{"compound": "ZnPtY (210) surface", "space_group": "Pnma, orthorhombic", "method": "RPBE", "remark": "on (210), C next to Y, H to Pt and Y", "RPBE energy barrier for dissociative chemisorption of CH4(g) [eV]": 1.232, "CH4 dissociation TS energy (RPBE) [eV]": 1.23}
{"compound": "GaZn3Pt4 (114) surface", "space_group": "I4/mmm, tetragonal", "method": "RPBE", "remark": "on (114), next to Pt", "RPBE energy barrier for dissociative chemisorption of CH4(g) [eV]": 1.50, "CH4 dissociation TS energy (RPBE) [eV]": 1.50, "final-state energy E_FS for CH4 dissociation (adjacent fragments, RPBE) [eV]": 0.97}
{"compound": "Y5Pd2", "space_group": "C2/c", "system": "(100) surface", "method": "RPBE", "remark": "on (100), next to Y", "RPBE energy barrier for dissociative chemisorption of CH4(g) [eV]": 0.808, "CH4 dissociation TS energy (RPBE) [eV]": 0.81, "final-state energy E_FS for CH4 dissociation (adjacent fragments, RPBE) [eV]": -1.03}
{"compound": "Zn15Ag2Tb2 (0001) surface", "space_group": "R-3m, rhombohedral", "method": "RPBE", "remark": "on the TbZn3 side of (0001), C next to Tb, H to Tb and Zn", "RPBE energy barrier for dissociative chemisorption of CH4(g) [eV]": 1.455, "CH4 dissociation TS energy (RPBE) [eV]": 1.45}
{"compound": "half-Heusler TiPtGe", "space_group": "F-43m", "system": "(100) surface", "method": "RPBE", "remark": "on (100), next to Pt", "RPBE energy barrier for dissociative chemisorption of CH4(g) [eV]": 1.071, "CH4 dissociation TS energy (RPBE) [eV]": 1.07, "final-state energy E_FS for CH4 dissociation (adjacent fragments, RPBE) [eV]": 0.49}